{"compound": "gas-phase reaction InMe2(NiPr2) → InMe2 + NiPr2", "method": "a collision-limit estimate on PBE0-D3(BJ)", "remark": "not checked against measurements", "log10(k∞,max/s⁻¹) at 300 °C": -1.8, "log10(k∞,max/s⁻¹) at 400 °C": 1.5}
{"compound": "cubic boron nitride", "system": "interstitial molybdenum, neutral, 1e20 defects/cm³", "method": "HSE06 (partly with r2SCAN force constants) + T-matrix and Boltzmann transport", "remark": "the same calculation in r2SCAN missed its lab check; from a small supercell, whose images affect the defect strongly", "κL at 200 K [W/(m·K)]": 247, "κL at 400 K [W/(m·K)]": 166, "κL at 600 K [W/(m·K)]": 158}
{"compound": "β-Ga2O3 (C2/m) with Ti on 1.67% of the Ga sites (6.3×10²⁰ cm⁻³)", "system": "periodic array of neutral dopants, site beside 6 O, at the undoped r2SCAN lattice, no spin-orbit coupling", "method": "LAK on r2SCAN geometries", "remark": "not checked against measurements; dopant states pin the Fermi level, so the carrier count is an estimate", "total spin moment per impurity [μB]": 0.93, "magnetic moment of the titanium atom [μB]": 0.81, "spin moment on the atoms adjacent to Ti [μB]": -0.03}
{"compound": "one adsorbed Cu atom on an Al(111) substrate", "method": "transition-state theory on RPBE with r2SCAN+rVV10's prefactor", "remark": "the same calculation in r2SCAN+rVV10 missed its lab check on barriers; only a scale, as the barrier is under 3 kT", "hopping rate per path in the easiest direction at 25 °C [s⁻¹]": 4.8e+11, "hopping rate per path in the easiest direction at 100 °C [s⁻¹]": 6.7e+11, "hopping rate per path in the easiest direction at 250 °C [s⁻¹]": 9.8e+11, "hopping rate per path in the easiest direction at 400 °C [s⁻¹]": 1.2e+12}
{"compound": "amorphous InGaO_x (In/Ga = 3/1)", "system": "O atom (bonded to 3 In and 1 Ga; 3.91 Å from the defect) at interstitial H (charge +1; as a hydroxyl; nearest metals In at 2.6 Å, Ga at 2.6 Å, Ga at 2.7 Å, In at 2.9 Å and In at 2.9 Å)", "method": "r²SCAN", "remark": "such values missed their lab check; a learned potential made the glass", "¹⁷O C_Q [MHz]": -2.02, "EFG tensor asymmetry": 0.15}
{"compound": "free-standing (100) slab of polar orthorhombic (Pca21) ZrO2 with 6 cation layers", "system": "polar axis c, 1×2 cell, bare, doped with 1 N for O and 1 F for O per 51 Å² cell, dopants in the second cation layer", "method": "one-shot HSE06 on r2SCAN+rVV10 orbitals and geometries", "remark": "not checked against measurements; the doped film is only metastable", "solution energy of nitrogen for host + HF + NH3 → N-doped host + H2O [eV per N]": 1.702}
{"compound": "heavily tantalum-doped β-Ga2O3 (C2/m) with dopants occupying 4.17% of the gallium sites (1.6×10²¹ atoms/cm³)", "system": "periodic array of neutral dopants, site beside 6 O, at the undoped r2SCAN lattice, site symmetry m, no spin-orbit coupling", "method": "r²SCAN", "remark": "not checked against measurements", "Ta d-band center (minority spin, in the conduction band) relative to the valence band maximum [eV]": 5.24, "minority-spin Ta d conduction-band level bottom above the VBM [eV]": 4.95, "upper band edge of the Ta d level (minority spin) in the CB above the VB edge [eV]": 5.57, "occupancy of the minority-spin Ta d level in the conduction band [%]": 0.0, "percentage of the minority-spin Ta d level in the conduction band residing on the Ta atom [%]": 65}
{"compound": "titanium monocarbide", "space_group": "Fm-3m", "system": "O_i diffusion, at rest O takes a site of C and pushes that atom out, under 1 bar of O2, as if the solution stayed dilute and no compound formed", "method": "r2SCAN + harmonic transition-state theory", "remark": "not checked against measurements; a lower path may have been missed; beyond the dilute limit, so only a formal value", "log₁₀ of the permeability Φ (atoms m⁻¹ s⁻¹) at 100 °C": -25.5, "log₁₀ of the permeability Φ (atoms m⁻¹ s⁻¹) at 400 °C": -6.4, "log₁₀ of the permeability Φ (atoms m⁻¹ s⁻¹) at 800 °C": 2.5}
{"compound": "Si2Cl6 adsorbed on GaN(0001), with OH on three in four of the top Ga atoms and H2O on the rest", "system": "coverage 0.95 per nm², intact", "method": "RPBE-D3//r2SCAN+rVV10", "remark": "not checked against measurements; partly dissociated, with a bond stretched by over 18%; the slab has an unscreened polarization field; the surface is metastable, as it has a lower form; at best metastable, as a reacted form is lower in r2SCAN+rVV10; a bond of the surface opens", "adsorption energy (negative if bound) [eV]": -0.35}
{"compound": "low quartz (silicon dioxide)", "system": "complex formed by silicon-site carbon and interstitial hydrogen, net spin 1 μB at charge 0 and 0 μB at charge -1, in a metastable form at charge 0", "method": "HSE06 + one-dimensional multiphonon theory", "remark": "one charge is never the lowest (negative U); such values missed their lab check badly, and real capture can be far faster", "direct nonradiative multiphonon electron capture cross section at T = 300 K, initial charge state 0 [cm²]": 1.1e-14, "direct nonradiative multiphonon electron capture cross section at T = 150 K, initial charge state 0 [cm²]": 1.5e-14, "direct nonradiative multiphonon electron capture cross section at T = 450 K, initial charge state 0 [cm²]": 8.6e-15, "electron capture coefficient Cn at 300 K by direct multiphonon capture, initial charge state 0 [cm³/s]": 1.8e-07, "Eσ for electron capture near 300 K, initial charge state q = 0 [eV]": -0.01}
{"compound": "half a monolayer of O in threefold-hollow sites on W(110), 2×1", "system": "band of the skeletal bend at N bonded to two C and two W (mixed with the antisymmetric W-N stretch of N bonded to two C and two W; the lower in wavenumber of 2 such; one mode per cell) at the reacting site after the step SiMe3(NMe2) → SiMe3* + NMe2*, 1.1 nm² cell", "method": "PBEsol", "remark": "not checked against measurements; the product may have lower forms", "integrated IR absorption intensity per cell, polarised along the surface normal [km/mol]": 0.0}
{"compound": "reaction Al(CH3)(Cp)* → Al(CH3)* + (Cp)* on Al-terminated NiAl(100)", "method": "harmonic transition-state theory on optB88-vdW//rev-vdW-DF2", "remark": "the same calculation in rev-vdW-DF2 missed its lab check on barriers; an adsorbate's ring lies on the surface, and has nearly left its metal; no saddle, as the path falls straight to the products", "log10 of the rate constant of the forward reaction in s⁻¹ at 200 °C": 11.2, "log10 of the rate constant of the forward reaction in s⁻¹ at 300 °C": 11.6, "log10 of the rate constant of the forward reaction in s⁻¹ at 400 °C": 11.9}